Task: estimate the r²SCAN on r²SCAN+rVV10 geometries result for a surface Hf atom (bonded to 6 O, and to N of the adsorbate; 1.5 Å below the adsorbate-free surface's top heavy atom) beside the adsorbed product of the step O-H* + Ta(NMe2)5 → O-Ta(NMe2)4* + HNMe2 on hydroxylated m-HfO$_{2}$($\bar{1}$11) with terminal and bridging OH coverages of 2.3 and 2.3 nm⁻² (coverage 0.76 per nm²) (remark: the product may have lower forms).
Answer: ground-state QTAIM charge of Hf 2.65 e and final-state Bader charge of Hf, including the core-hole charge 2.76 e